According to r2SCAN+rVV10, an isolated Pt adatom at the B-type step (triangular microfacet) on Al(111) (remark: the adatom is metastable, as it's lower once it enters or rearranges the surface) has a distance to the nearest Al atom at the step's foot of 2.35 Å and an absolute Hirshfeld spin moment at the foot of the step of 0.00 Bohr magnetons.